Simulation summary

CF<sub>3</sub> on 1 ML H-capped Si(111) (one H atop each top Si), coverage 0.87 per nm², reacted: CHF3 (with H from the surface, unbound)
functional: rev-vdW-DF2//r²SCAN+rVV10
remark: not checked against measurements; other products may be lower
energy change on reactive adsorption of the gas-phase molecule (negative if exothermic): -1.34 eV

diamond (Fd-3m) with Ge on 3.12% of the C sites (5.5×10²¹ cm⁻³), periodic array of neutral dopants, at the undoped r2SCAN lattice, no spin-orbit coupling
functional: LAK on r²SCAN geometries
remark: not checked against measurements
theoretical host E<sub>g</sub> without dopants: 4.751 eV
energy separation of filled and empty bands in the doped crystal at the calculated k-points: 4.346 eV

wurtzite-type ZnO with sodium substituted on 16.7% and yttrium on 16.7% of the cation sites, stress-free, single Zn<sub>32</sub>Na<sub>8</sub>Y<sub>8</sub>O<sub>48</sub> special quasirandom structure, collective polarization reversal through the hexagonal-BN-like intermediate
functional: r²SCAN+rVV10
anion switching displacement relative to the cations (mean): 1.014 Å
mean effective charge of an anion over its switching displacement: -2.02 e

a-InGaZnO (In:Ga:Zn = 2:1:3), O atom (neighbours Zn at 2.04 Å (which has 5 O), In at 2.07 Å (4 O), In at 2.12 Å (5 O), Zn at 2.14 Å (5 O); 2.73 Å from the defect) at an O vacancy (charge 0; the missing O was bonded to 2 In and 1 Zn; nearest metals In at 1.7 Å, In at 2.2 Å, Zn at 2.4 Å, In at 3.0 Å and In at 3.1 Å)
functional: r²SCAN with half a core hole
remark: such values missed their lab check; a learned potential made the glass
O K-edge onset energy relative to that of the same atom in the defect-free cell: -0.76 eV
O K-edge XAS centroid shift vs. the same atom in the defect-free structure: -0.10 eV

wurtzite GaN (P6<sub>3</sub>mc), Li–Mn defect pair (Li<sub>i</sub>–Mn<sub>Ga</sub>), charge +1, spin 2, about C1 symmetry, nucleus: Mn with 4 N at 1.91 to 2.13 Å and 1 Li at 2.35 Å, part of the defect and with the most spin
functional: DD-PBE0 on HSE06 geometries
remark: not checked against measurements
⁵⁵Mn NQCC (eQV_zz/h): -49.6 MHz

diffusion of the interstitial C along the coincidence interface of Si-terminated CoSi2(111) with N-terminated WC-type TaN(0001), commensurate 7:12 interface supercell, rotated 10.9°, TaN strained -2.2%/-2.2%
functional: DFT-PBEsol
remark: the same calculation in r2SCAN missed its lab check; an idealized interface; the defect's lowest form includes an antisite, and might come apart; some host atoms leave their sites in the lowest form; a lower structure may exist; the clean interface may be only metastable
segregation energy relative to the same defect in bulk CoSi<sub>2</sub> (negative = favourable): -2.25 eV

TS of the protolysis Sn(CH<sub>3</sub>O)<sub>3</sub>Cl(g) + CH<sub>3</sub>OH(g) → Sn(CH<sub>3</sub>O)<sub>4</sub>(g) + HCl(g), reaction path with spin multiplicity 1
functional: ωB97X-D3(BJ)
imaginary frequency ν‡ (absolute value): 226 cm^-1
net charge of the first reactant fragment from Hirshfeld population analysis: -0.04 e

reaction H<sub>2</sub>* → 2 H* on Ru(0001) precovered with 3.1 Me-amd per nm², 1.59 nm² cell, Me-amd: N,N'-dimethylacetamidinate
functional: r²SCAN+rVV10//rev-vdW-DF2
remark: not checked against measurements; an adsorbed state may be short-lived
Δ<sub>r</sub>E for separately adsorbed species: -0.90 eV

monoclinic HfO2 (P21/c), C on O's site next to Sn on Hf's site, on the O site with 4 Hf neighbours at a mean 2.20 Å, net spin 1 μB at charge -1 and 0 μB at charge -2
functional: DFT (r2SCAN)
remark: one charge is never the lowest (negative U); the host also self-traps holes; from an extrapolated curve; such barriers missed their lab check, and real ones can be far lower
ΔE<sub>b</sub> for hole capture, q = -2 (classical, from potential energy curves along the configuration coordinate): 0.58 eV

amorphous In-Ga-Zn oxide (In:Ga:Zn = 1:4:1), O atom (neighbours Ga at 1.86 Å (which has 5 O), Ga at 1.87 Å (5 O), Ga at 1.94 Å (5 O); 2.64 Å from the defect) at an O vacancy (charge 0; the missing O was bonded to 1 In, 1 Ga and 1 Zn; nearest metals In at 2.3 Å, Zn at 2.3 Å, Ga at 2.6 Å, Ga at 2.6 Å and Zn at 3.2 Å)
functional: LAK on r²SCAN geometries
remark: such values missed their lab check; a learned potential made the glass; it may ionize in a larger cell; includes a lasting rearrangement of the glass; the sign means little, as η is near 1
¹⁷O quadrupolar coupling constant C_Q: -3.71 MHz
asymmetry parameter η of the electric field gradient tensor: 0.89

the aqueous cleavage of the Mo-O bond of MoO2(OH)-OMoO2OH (a cluster model of MoO3) by acid hydrolysis with H3O⁺, 3 further explicit waters, etchant at 1 mol/L, hydrolysis
functional: r²SCAN-D4/SMD//B3LYP-D4
remark: this method missed its lab check; the change with temperature is unreliable; the metal has fewer neighbors than in many solids, so may react far more easily than its film; the metal may hold too few waters; ωB97M-V's barriers on metals are below measured ones; forms with a further bridge, which can be much lower, were left out
log10(k<sub>Eyring</sub>/s⁻¹) per bond at 80 °C with 1 mol/L etchant: 3.0
log10(k<sub>Eyring</sub>/s⁻¹) per bond at 160 °C with 1 mol/L etchant: 2.8

2-atom Ni cluster on the Pt(111) surface, putative global minimum, unreacted with the surface
functional: r²SCAN+rVV10
remark: this method missed its lab check; the program warned about an electronic state
−E<sub>form</sub> per atom of the adsorbed cluster, relative to isolated adatoms (positive = stable): -0.02 eV
ΔE for detaching one adatom to infinite separation on the surface: -0.04 eV
energy per metal atom referenced to the bulk phase of the metal: 0.69 eV
per-atom atomization energy of the supported cluster, to free atoms and the bare surface: 4.16 eV